Computed values

Crystal & Symmetry & Case & Theory & Remark & Heat of formation [eV/atom] \\
\hline
MgMnCoPt & F$\bar{4}$3m & - & HSE06 & - & -0.54 \\
LaMnNP & P4/nmm & spins ferromagnetic & HSE06 & doubtful & -0.97 \\